DFT results

Within optB88-vdW, HfSb2 [P4/nmm] (+6.75% shear strain between [110] and [001]) is found to have a DOS within ~0.2 eV of EF of 0.346 states/eV per atom, an E_strain of 9.305 meV atom⁻¹ and a σ_shear of 1.884 GPa.
CaO2 [Immm] (at 10 GPa) was studied in DFT (r2SCAN), where its lowest Γ-point phonon frequency excluding acoustic modes (imaginary reported as negative) equals 269.0 cm^-1.
NiAs-type AlAs [P63/mmc] was studied in DFT (PBEsol), where its basal-plane ρλ equals 27.95 10⁻¹⁶ Ω m² and its ρ × λ parallel to the c axis equals 22.08 10⁻¹⁶ Ω m².
Zn2ZrTi [P4mm] was studied in DFT (PBEsol), where its Debye temperature from elastic wave velocities equals 348.1 K.